With DFT (LDA), we obtain for CsCuCdSeS in C2/m (remark: doubtful: the cell and its end members may not have kept one structure) an energy of mixing from CsCuCdSe2 and CsCuCdS2 in the Cmme structure of 3.929 meV/atom.